DFT results

| Formula | Space group | Theory | Remark | Highest optical phonon frequency at Γ [1/cm] |
|---|---|---|---|---|
| TaW₂CN₂ | Amm2, orthorhombic | PET-OMat-S (machine-learned potential) | without LO-TO splitting | 643 |
| HfGe₂SiO₈ | C2, monoclinic | PET-OMat-S (machine-learned potential) | without LO-TO splitting | 1025 |